Computed values

Crystal, Case, Method, Remark, Initial-state Zn 1s binding-energy shift (relative to its element's mean in the defect-free film) [eV], Initial-state Zn 1s binding-energy shift (relative to the same atom without the defect) [eV]
amorphous In-Ga-Zn oxide (In:Ga:Zn = 1:4:1), "Zn atom (with a share of the trapped electrons; neighbours O at 1.89, 1.95 and 2.09 Å; nearest metal In at 2.61 Å; 3.49 Å from the defect) at interstitial H (charge -1; as a hydroxyl; nearest metals Ga at 2.3 Å, Ga at 2.5 Å, Ga at 2.5 Å, Ga at 2.9 Å and In at 3.3 Å)", DFT-r2SCAN, "not checked against measurements; a learned potential made the glass; metals trap two of the electrons, and in HSE06 such forms are almost never as stable as charge +1; includes a lasting rearrangement of the glass; without the cell's charged background, about 0.2 eV higher per unit of positive charge; with the core hole its sign may differ", 0.41, 0.19
amorphous gallium zinc oxide with an atomic Ga:Zn ratio of 2:1, "Zn atom (bonded to 4 O; 2.79 Å from the defect) at interstitial H (charge -1; as a hydroxyl; nearest metals Ga at 2.4 Å, Ga at 2.4 Å, Ga at 2.7 Å, Zn at 2.8 Å and Ga at 3.1 Å)", DFT-r2SCAN, "not checked against measurements; a learned potential made the glass; metals trap two of the electrons; includes a lasting rearrangement of the glass; without the cell's charged background, about 0.2 eV higher per unit of positive charge; with the core hole its sign may differ", 0.07, 0.46